a C vacancy near the interface of SiO2 on 4H-SiC(11-20) (on the 4H-SiC side, 5.3 Å from interface 2, site with 4 Si nearest neighbors) was studied in TASK (remark: one site in one model; a metastable level in HSE06; the same calculation in HSE06 missed its lab check), where its defect level (0/-1) above E$_{V}$ of 4H-SiC equals 2.61 eV and its defect level (-1/-2) above E$_{V}$ of 4H-SiC equals 2.35 eV.